crystal, system, functional, remark, result
the aqueous reaction H2O2 + Zr(OH)(OSiH3)3 → Zr(OH)(OOH)(OSiH3)2 + SiH3(OH), "undissociated molecules at 1 mol/L in pure water, no explicit solvent", r2SCAN-D4/SMD//B3LYP-D4, checked against only a few measurements, Gibbs free energy of reaction at 25 °C 7.0 kJ/mol
dissociation of adsorbed HBr into Br* and H* on Mo(321) at a Br precoverage of 7.2 nm⁻², A = 1.11 nm², r2SCAN+rVV10//rev-vdW-DF2, not checked against measurements, "energy change of the surface reaction, each species adsorbed on its own -2.23 eV"